With PET-OMat-S (machine-learned potential), we obtain for NbMo3Co3 (space group P-6m2) (-0.75% uniaxial strain along [11-20]) a V/N of 13.6 Å3/atom.